DFT results

Compound, Space group, System, Functional, Result
NiZnTi₂O₆, R3, -1% axial strain in the [1-100] direction, PBEsol, "largest spin moment on one atom 1.492 μB; energy relative to the unstrained cell 0.772 meV/atom; uniaxial stress, positive in tension -2.288 GPa"
YLu2Fe3O9, Cmc21, -, PBE+U, largest spin moment on one atom 4.260 μB